First-principles data

| formula | system | theory | remark | result |
|---|---|---|---|---|
| one Hf-for-Si substitution 3.1 Å deep in C54-type TiSi2(111) with Si termination | c > b > a cell setting | r2SCAN+rVV10 on rescaled rev-vdW-DF2 geometries | the same calculation in rev-vdW-DF2 missed its lab check on pure metals; the clean surface is partly reconstructed | substitutional formation energy E_form (Hf supplied by solid hafnium, Si removed to solid silicon) 0.70 eV; E_segr from a like site at 4.4 Å depth to this site (negative if exothermic) -0.50 eV |
| isolated slab with 6 metal-atom layers built from bulk ferroelectric Pca21 ZrO2 in the (100) orientation | polar axis along c, under +1.5% biaxial strain, clean surfaces | LDA on r2SCAN+rVV10 geometries | not checked against measurements | bulk energy difference ΔE (equally strained parent crystal minus unstrained monoclinic P21/c) 84.3 meV per cation |
| amorphous Si3N4 with 4.3 NH2 and 4.3 NH per nm² | reaction HexSH → C6H13S* + H* (by S-H scission, opening one of the surface's Si-N bonds; HexSH = hexanethiol), 1.16 nm² cell | r2SCAN+rVV10 | this method missed its lab check on barriers; its edge-sharing tetrahedra may be unusually reactive; one patch of a glass that a learned potential made; the slab has a lower form | E_a from the adsorbed state 0.74 eV; E_TS − E(separated reactants) -0.12 eV |
| charge-compensated Tm-doped tetragonal Hf0.5Zr0.5O2 (P42/nmc) with Tm on 18.8% of cation sites and vacancies on 4.69% of O sites | zero pressure, one Hf13Zr13Tm6O61 SQS | r2SCAN+rVV10 | nearer to cubic than to tetragonal | ρ 8.508 g/cm^3; effective polar-mode frequency 237 cm^-1 |